Zr$_3$InC$_2$ [P6$_3$/mmc] by DFT (r2SCAN) -> CIELAB lightness L* 75, CIELAB a* -1, b* value 4, C* value in CIELAB color space 4
Zn$_2$MnPd$_2$O$_8$ [C2/m] by DFT (r2SCAN) -> modulus of rigidity 31.8 GPa, modulus of elasticity 89.1 GPa, Poisson's ratio σ 0.40, mass density 6.18 g/cm^3, bulk modulus B 148 GPa, A^U 48
Rb$_2$SnTeS$_5$ [Cmc2$_1$] by r²SCAN+rVV10 -> Rb 4p orbital occupancy per atom 6.0, band center ε_4p − E$_{VBM}$ of occupied Rb states -10.02 eV, Sn 5s orbital occupancy per atom 1.2, band center ε_5s − E$_{VBM}$ of occupied Sn states -8.28 eV, Sn 5p orbital occupancy per atom 2.0, Te 5s orbital occupancy per atom 1.9
BaFeSn2F8 [P-1] by r²SCAN+U -> fully spin-polarised energy range at the top of the valence band 0.61 eV, opposite-spin conduction band edge above the CBM 0.05 eV
RaSr5Se6 [C2/m] by r²SCAN+rVV10 -> Se 4p orbital occupancy per atom 5.5, band center ε_4p − E$_{VBM}$ of occupied Se states -1.09 eV
La$_2$NiPt$_3$Sn$_4$ [P-4m2] by DFT (r2SCAN) -> electric field gradient V$_{zz}$ at La 4.38 ×10²¹ V/m², EFG asymmetry parameter η at the La site 0.26, La NQCC (absolute value) 21.8 MHz, frequency of the uppermost La NQR line 4.64 MHz
LaCuGa$_{11}$ [C2/m] by DFT (r2SCAN) -> La 5d partial density of states at the Fermi level per eV per La atom 0.57, La 4f partial density of states at the Fermi level per eV per La atom 0.20, Cu 3d partial density of states at the Fermi level per eV per Cu atom 0.11, Ga 4s partial density of states at the Fermi level per eV per Ga atom 0.11, Ga 4p partial density of states at the Fermi level per eV per Ga atom 0.25
Nb$_2$Pt$_3$ [Immm] by DFT (r2SCAN) -> C44 143 GPa, C55 58.8 GPa, C66 127 GPa
Tl$_2$PuTe$_3$ [C2/m] by r²SCAN+rVV10 -> Te 5s orbital occupancy per atom 1.6, tellurium 5s band centre (filled states only, Fermi level at zero) -10.42 eV, Te 5p orbital occupancy per atom 4.2, tellurium 5p band centre (filled states only, Fermi level at zero) -1.84 eV
CaRhAs$_2$ [Pnma] by DFT (r2SCAN) -> worst-axis resistivity scaling figure of merit ρ$_0$ × λ 124 ×10⁻¹⁶ Ω m²
ZrCo2GaAl4 [I4/mmm] by DFT (r2SCAN) -> C11 265 GPa, C12 68.6 GPa, C13 78.5 GPa, C33 221 GPa, C44 99.9 GPa, C66 123 GPa
Nb$_3$Ni$_4$Ge$_4$ [Immm] by DFT (r2SCAN) -> saturation magnetisation μ_0M_s 0.11 T, degree of spin polarisation at the Fermi energy -12 %